Formula & Symmetry & System & Method & Result & experiment \\
\hline
rhombohedral Ge1 I1 La1 Zn1 & #166 & +2.4% biaxial strain in the (0001) plane & r2SCAN+D3(BJ) & calculated band gap 0.77 eV & - \\
tetragonal Be1 Li2 Se4 Sn1 & #82 & at 1 GPa & LDA & hole mass (harmonic mean over directions) 0.468 m_e & - \\
tetragonal Ag2 Eu1 Si2 & #139 & -1.6% biaxial strain in the (110) plane & PET-OMat-S (machine-learned potential) & energy relative to the unstrained cell 4.561 meV/atom; mean in-plane stress, positive in tension -2.350 GPa & - \\
cubic Cu4 Ge4 La3 & #217 & - & PBEsol & density of states within about 0.4 eV of the Fermi level 0.554 states/eV per atom & - \\
LiBGeS4 & I-4 & I-4 order with 100% unlike pairs & r2SCAN & lattice constant a 5.550 Å; lattice constant c 8.659 Å; density 2.722 g/cm³; mean distance to the nearest neighbour 2.044 Å & - \\
WCr2PtN & P4/mmm & - & TM & magnetic moment 0.00 μB per atom & - \\
cubic Pu1 Tl3 & #221 & +4.5% biaxial strain in the (111) plane & PBEsol & volume 27.3 Å³ per atom & - \\
tetragonal As2 O2 Se1 & #139 & - & PBEsol & volume 13.9 Å³ per atom & - \\
tetragonal Ni1 Si2 Zn1 Zr1 & #119 & - & r2SCAN & volume 14.3 Å³ per atom & - \\
L1₂-ordered Pt$_3$Ag & - & +0.5% uniaxial strain along [110] & LDA & mean Fermi velocity 4.176 10⁵ m/s & - \\
tetragonal Ga1 In2 Zr3 & #123 & -0.75% uniaxial strain along [100] & HSE06 & calculated band gap 0.00 eV & - \\
La2Nb2O7 & C2/m & - & MACE-MPA-0 (machine-learned potential) & bulk modulus 74 GPa & - \\
orthorhombic Ba2 Pd3 Si1 Zn4 & #21 & - & PET-OMat-S (machine-learned potential) & formation energy -0.41 eV per atom & - \\
zinc-blende HgSe & #216 & - & PBEsol & formation energy -0.21 eV per atom & formation enthalpy -59.413 kJ/mol (sphalerite, 298 K) \\
Cs3AuGe4 & Pmmn & - & r2SCAN & formation energy -0.35 eV per atom & - \\
Pb2SSe & P4/mmm & - & PBEsol & volume 27.1 Å³ per atom & - \\